CuSnO3 (copper metastannate) in Pnma, No. 62 by LDA => net magnetic moment 0.2 μB/atom
ordered ScZr0.5Ti0.5Au4 in I4/mmm, No. 139 by HSEsol => net magnetic moment 0.1 μB/atom
Mn3Pt in Pm-3m by r²SCAN => net magnetic moment 2.7 μB/atom
hexagonal CoMnGe in P6_3/mmc, No. 194, biaxially strained by +2.4% in the (10-10) plane, cell otherwise fixed by r²SCAN => net magnetic moment 1.5 μB/atom; vs observed: unstrained CoMnGe (Ni2In type, P63/mmc): saturation moment per atom 0.92 μB (approximate)
NiPtF6 in R-3, +1.5% biaxial strain in the (10-10) plane, other dimensions held by PBEsol => net magnetic moment 0.2 μB/atom; vs observed: unstrained NiPtF6 (LiSbF6 type, R-3): saturation moment per atom 0.136 μB (4.2 K, magnetization vs 1/H)
CuAu-I-type MnPt, uniaxially strained by +0.8% along [001] by r²SCAN => net magnetic moment 0.0 μB/atom
ordered VSe0.75S1.25 in Cm, No. 8 by HSE06+D3(BJ) => net magnetic moment 0.3 μB/atom
Au2CrO2 in P-3m1, +1% biaxial strain in the (0001) plane by HISS (remark: doubtful: the k-mesh, or the interpolation on it, may be too coarse) => net magnetic moment 0.6 μB/atom
PtCuF6 in R-3, No. 148, uniaxially strained by +2% along [0001] by PBEsol => net magnetic moment 0.1 μB/atom
ZrV2S5Te in P3m1, No. 156 by HISS => net magnetic moment 0.2 μB/atom
LiPr2Se3H in Immm by r²SCAN => net magnetic moment 0.6 μB/atom
Mn4SSeTe2 in R3m, on the lattice of Zn4SSeTe2 by LDA => net magnetic moment 2.2 μB/atom
Ni2CuAl4 in I4/mmm, on the lattice of Ni2CuZn4 by r²SCAN => net magnetic moment 0.0 μB/atom
Mo2VWS8 in P-6m2, No. 187 by HSE06+D3(BJ) => net magnetic moment 0.1 μB/atom
MnNiO2 in Cmmm by LDA => net magnetic moment 1.1 μB/atom
FeNiP in P-62m, +3.6% shear strain between [11-20] and [0001] by r²SCAN => net magnetic moment 0.7 μB/atom
CoMnP4 in P2/m, No. 10 by r2SCAN+rVV10 => net magnetic moment 0.2 μB/atom
WHfV2S8 in Pmm2, No. 25, in the V2TiWS8 lattice by r²SCAN => net magnetic moment 0.1 μB/atom
Ni2PtFe in P4/mmm, No. 123 by PBEsol => net magnetic moment 1.2 μB/atom
L12 FeNi3 in Pm-3m, No. 221 by r²SCAN => net magnetic moment 1.3 μB/atom; vs observed: saturation moment per atom 1.22 μB (single crystal, 300 K, atomically ordered, volume magnetization)
Co4HfV3 in Im-3m by PBEsol => net magnetic moment 0.8 μB/atom
Ag4NiRh in Pmmm, No. 47, in the RhPdAg4 lattice by optB86b-vdW => net magnetic moment 0.1 μB/atom
VCa2O3 in C2/m, No. 12 by HSEsol => net magnetic moment 0.0 μB/atom
Hf2FeLiO6 in R3, No. 146, in the LiFeTi2O6 lattice by PBEsol => net magnetic moment 0.5 μB/atom
Fe2YGeSi in I4mm, No. 107 by HSE12s (remark: doubtful: the cell isn't fully relaxed) => net magnetic moment 1.2 μB/atom
Fe2Sr2OSe2F2 in I4/mmm, No. 139, at 12 GPa by HSE12s => net magnetic moment 0.9 μB/atom
NiPt in R-3m, No. 166, biaxially strained by +1% in the (11-20) plane, cell otherwise fixed by r²SCAN => net magnetic moment 0.6 μB/atom; vs observed: unstrained NiPt (disordered, Fm-3m): saturation moment per atom 0.25 μB (disordered, vibrating sample magnetometer)
AlNiCo2 in P4/mmm, No. 123 by LDA => net magnetic moment 0.6 μB/atom
Co4Rh in I4/m by PBEsol+SOC => net magnetic moment 1.5 μB/atom
NiSiO3 in R-3, -2.25% uniaxial strain along [0001], other dimensions held by DD-RSH-CAM => net magnetic moment 0.4 μB/atom
TmBi2O4Br in P4/mmm by HISS (remark: doubtful: the run may have ended in a false, metastable or unconverged electronic or spin state) => net magnetic moment 0.2 μB/atom
Ni2Pt2Fe in C2/m, No. 12 by LDA => net magnetic moment 0.9 μB/atom